r2SCAN meta-GGA run on TiV3C2P2 (space group P3m1), neutral N_i, pure-element reservoirs, 32-atom supercell finished: formation enthalpy = 2.37 eV
BEEF-vdW run on CsSnSb (space group C2/m), neutral V_Sb, pure-element reservoirs, 36-atom supercell (remark: doubtful: it includes the strain energy of another functional's geometry) finished: formation enthalpy = 0.72 eV